{"compound": "Au2Cu", "system": "(001)-oriented film, about 11 Å thick", "method": "GGA-PBEsol", "remark": "doubtful", "DOS within ~0.2 eV of EF [states/eV per atom]": 0.264}
{"compound": "Ni3Si4", "space_group": "C2/m, #12", "system": "(001) slab, 17.9 Å film", "method": "r²SCAN+rVV10", "DOS within ~0.2 eV of EF [states/eV per atom]": 0.287}
{"compound": "Ti6MoCo5", "space_group": "Cmmm, #65", "system": "(010) slab, 12.5 Å film", "method": "GGA-PBEsol", "DOS within ~0.2 eV of EF [states/eV per atom]": 0.788}
{"compound": "Zr4NbPd3", "space_group": "P4/mmm, #123", "method": "HSE", "DOS within ~0.2 eV of EF [states/eV per atom]": 0.814}
{"compound": "Mg4RhNi", "space_group": "I422, #97", "system": "(100) slab, 9.3 Å film", "method": "GGA-PBEsol", "remark": "doubtful", "DOS within ~0.2 eV of EF [states/eV per atom]": 0.476}
{"compound": "Sc2ZrN3", "space_group": "Immm", "system": "(001) surface, 19.1 Å film", "method": "HSE", "DOS within ~0.2 eV of EF [states/eV per atom]": 0.207}
{"compound": "BaRh2Sn", "space_group": "P63/mmc, #194", "system": "(10-10) slab, 11.8 Å film", "method": "r²SCAN+SOC", "DOS within ~0.2 eV of EF [states/eV per atom]": 0.727}
{"compound": "CaY2Te3", "system": "(010) film, about 9 Å thick, with Sr for the outermost Ca", "method": "rMS-RPBEl", "DOS within ~0.2 eV of EF [states/eV per atom]": 0.442}
{"compound": "gamma-ZrH", "space_group": "P42/mmc", "system": "(101) surface, 8.1 Å film", "method": "r²SCAN", "DOS within ~0.2 eV of EF [states/eV per atom]": 0.783}
{"compound": "Au8Ag3In2", "space_group": "Cmmm, #65", "system": "(110) slab, 21.0 Å film", "method": "GGA-PBEsol", "DOS within ~0.2 eV of EF [states/eV per atom]": 0.293}
{"compound": "Zr3Co2PdAl3", "space_group": "P-62m, #189", "system": "(10-10) slab, 12.0 Å film", "method": "LDA", "DOS within ~0.2 eV of EF [states/eV per atom]": 0.816}
{"compound": "CoNiCu", "space_group": "P4mm, #99", "system": "(110) slab, 5.2 Å film", "method": "GGA-PBEsol", "DOS within ~0.2 eV of EF [states/eV per atom]": 1.389, "spin polarization near the Fermi level [%]": -78.49, "largest local magnetic moment (spin contribution) [μB]": 1.904}
{"compound": "Pt2NiCu9", "space_group": "P-3m1, #164", "system": "(0001) slab, 12.5 Å film", "method": "GGA-PBEsol", "DOS within ~0.2 eV of EF [states/eV per atom]": 0.469}
{"compound": "tantalum (Ta)", "space_group": "P63/mmc, #194", "system": "(0001) slab, 13.7 Å film", "method": "GGA-PBEsol", "DOS within ~0.2 eV of EF [states/eV per atom]": 1.036}
{"compound": "Sn3P4", "space_group": "R-3m", "method": "HISS", "DOS within ~0.2 eV of EF [states/eV per atom]": 0.129}
{"compound": "Mg2AuAg", "system": "(110)-oriented film, about 9 Å thick, with Pd for the outermost Ag", "method": "rev-vdW-DF2", "remark": "doubtful", "DOS within ~0.2 eV of EF [states/eV per atom]": 0.384}
{"compound": "ZrCuGa", "space_group": "F-43m, #216", "system": "(110) slab, 10.5 Å film", "method": "LDA", "DOS within ~0.2 eV of EF [states/eV per atom]": 0.564}
{"compound": "V2RhPd2", "space_group": "I4/mmm, #139", "system": "(110) slab, 7.6 Å film", "method": "r²SCAN+SOC", "DOS within ~0.2 eV of EF [states/eV per atom]": 1.062}
{"compound": "TiV2C2", "space_group": "R-3m, #166", "system": "(11-20) slab, 8.8 Å film", "method": "GGA-PBEsol", "DOS within ~0.2 eV of EF [states/eV per atom]": 0.605}
{"compound": "Pt4In", "system": "(100)-oriented film, about 9 Å thick ({310} on the underlying cubic axes), with Ir for the outermost Pt", "method": "GGA-PBEsol", "DOS within ~0.2 eV of EF [states/eV per atom]": 1.311}
{"compound": "TiSnS2Se2", "space_group": "Imm2, #44", "system": "(110) slab, 5.1 Å film", "method": "optB88-vdW", "DOS within ~0.2 eV of EF [states/eV per atom]": 0.269}
{"compound": "MgPtPd4", "space_group": "Cmmm", "system": "(100) surface, 3.9 Å film", "method": "HISS", "DOS within ~0.2 eV of EF [states/eV per atom]": 0.432}
{"compound": "MgGa2Al2", "space_group": "I4/mmm, #139", "method": "r²SCAN+SOC", "DOS within ~0.2 eV of EF [states/eV per atom]": 0.265}
{"compound": "TiNi5", "system": "(010)-oriented film, about 10 Å thick, with Au for the outermost Ni", "method": "WC", "DOS within ~0.2 eV of EF [states/eV per atom]": 0.613}